Computed values

r2SCAN + spin-orbit coupling run on Bi4Ge3O12 in I-43d, electrons finished: S (300 K, doping 1e+18 cm⁻³) = -678 μV/K, S (300 K, doping 1e+19 cm⁻³) = -480 μV/K, S (300 K, doping 1e+20 cm⁻³) = -280 μV/K, S (300 K, doping 1e+21 cm⁻³) = -80 μV/K
r2SCAN run on O6 Pt1 Te1 Zn1 in #163, for T = 600 K finished: median group velocity of heat-carrying phonons along the direction of lowest thermal conductivity = 1.7 km/s, median phonon lifetime (heat-carrying modes, minimum-κ direction) = 4.9 ps
r2SCAN run on stannite copper zinc silicon selenide (remark: signs depend on the cell's orientation) finished: piezoelectric charge constant (d14) = -0.3 pC/N, piezoelectric charge constant (d36) = 0.3 pC/N
r2SCAN+rVV10 run on Br4 I2 Pd1 Rb2 in #139 finished: pressure shift rate of the highest-frequency vibrational mode = 5.3 cm-1/GPa, Gruneisen parameter of the highest phonon mode = 0.39, minimum mode Grüneisen parameter for frequencies at or above 50 cm-1 = -0.3, K = 19 GPa
r2SCAN run on Mg1 Se2 in #58, for T = 300 K finished: phonon frequency below which 50% of the heat is carried = 62 cm⁻¹, phonon frequency below which 90% of the heat is carried = 107 cm⁻¹
r2SCAN run on O8 Sn3 Zn2 in #12 (remark: without LO-TO splitting) finished: highest phonon wavenumber at q = 0 (without LO–TO splitting) = 649 cm⁻¹
r2SCAN run on Bi1 K1 O2 in #15, for T = 300 K finished: median group velocity of heat-carrying phonons along the direction of lowest thermal conductivity = 1.1 km/s, median phonon lifetime (heat-carrying modes, minimum-κ direction) = 19 ps
r2SCAN run on C1 F2 Sc1 Y1 in #156 finished: conduction-band Fröhlich electron–phonon coupling constant = 1.56, electron-polaron binding energy E_b = 102 meV, effective mass of the electron polaron = 0.90 m_e, average longitudinal optical (LO) phonon energy = 64 meV
r2SCAN+rVV10 run on Ag2 Al1 In1 Te4 in #82 finished: specific heat at constant volume at 298 K = 0.221 J g⁻¹ K⁻¹
r2SCAN + spin-orbit coupling run on Sn1 Sr1 Zn1 in #194, conduction-band electrons (remark: The undoped crystal's own electrons and holes change the coefficient by 10 μV/K or more up to 10²¹ per cm³ at 300 K, up to 10²¹ at 600 K and up to 10²¹ at 900 K, and the second set's often at heavier doping and lower temperature too. Those values hang on the overlap, and on giving electrons and holes the same relaxation time. r2SCAN can close a real gap. HSE06 gives these bands no gap) finished: S (600 K, doping 1e+18 cm⁻³) = -22 μV/K, S (600 K, doping 1e+19 cm⁻³) = -23 μV/K, S (600 K, doping 1e+20 cm⁻³) = -37 μV/K, S (600 K, doping 1e+21 cm⁻³) = -85 μV/K
r2SCAN+rVV10 run on tellurium trioxide in #12, for T = 300 K finished: median heat-carrier MFP = 140 nm, median group velocity of heat-carrying phonons = 4.6 km/s, median phonon lifetime (heat-carrying modes) = 34 ps
r2SCAN run on Th3P4-type hafnium(IV) nitride, for T = 600 K finished: phonon frequency below which 50% of the heat is carried = 95 cm⁻¹, phonon frequency below which 90% of the heat is carried = 366 cm⁻¹
r2SCAN and r2SCAN+rVV10 run on Hg3 Mg1 S4 in #215 finished: low-frequency dielectric constant = 17
r2SCAN+U run on infinite-layer SrFeO2 in P4/mmm finished: rms vibrational amplitude of strontium along a single axis at T = 298 K = 0.076 Å, rms vibrational amplitude of iron along a single axis at T = 298 K = 0.071 Å, rms vibrational amplitude of oxygen along a single axis at T = 298 K = 0.089 Å
r2SCAN run on Rb2MgFeH6 in P-3m1, at 300 K finished: ω at 50% κ_ph accumulation (100 nm grains) = 154 cm⁻¹, ω at 90% κ_ph accumulation (100 nm grains) = 266 cm⁻¹
r2SCAN run on Ba2 H6 Pt1 in #64 (remark: without LO-TO splitting) finished: highest phonon wavenumber at q = 0 (without LO–TO splitting) = 2041 cm⁻¹